{"compound": "RuCp2 adsorbed on α-quartz SiO2(0001) with 9.7 geminal silanols per nm²", "system": "adsorbed as the whole molecule, 0.70 per square nanometre", "method": "rev-vdW-DF2//r2SCAN+rVV10", "remark": "the same calculation in r2SCAN+rVV10 missed its lab check", "adsorption energy (negative if bound) [eV]": -0.47}